Crystal; Space group; System; Theory; Remark; Result
ordered Sn0.4Si0.6; #8; -; PBEsol; doubtful; near-Fermi-level density of states (DOS, window half-width ≈ 0.2 eV) 0.076 states/eV per atom
PtRu3; #221; -; r²SCAN; -; "near-Fermi-level density of states (DOS, window half-width ≈ 0.2 eV) 0.972 states/eV per atom; mean carrier speed at the Fermi energy 6.295 10⁵ m/s"
AlIn2Mg; #119; biaxially strained by +3% in the (001) plane, cell otherwise fixed; LDA; -; "near-Fermi-level density of states (DOS, window half-width ≈ 0.2 eV) 0.403 states/eV per atom; mean carrier speed at the Fermi energy 12.18 10⁵ m/s; mean in-plane stress σ∥ (positive = tensile) 3.034 GPa"
AuSn2; I4/mcm; -; WC; -; near-Fermi-level density of states (DOS, window half-width ≈ 0.2 eV) 0.402 states/eV per atom